DFT results

PBEsol predicts that CRuZr in P-62m, No. 189 has a K_0 of 268 GPa.
HSE06 predicts that Cu2GeTi in P4/mmm, No. 123 (remark: without LO-TO splitting) has a top zone-centre optical mode of 318 cm⁻¹.